Simulation summary

## Mn5Si3 (P6_3/mcm), (0001) plane strained biaxially by -0.5%
revTPSS results
remark: doubtful: the average over energy may be far from the value at the Fermi level itself, and can even change the other way
N(E) within ~0.4 eV of EF: 1.057 states/eV per atom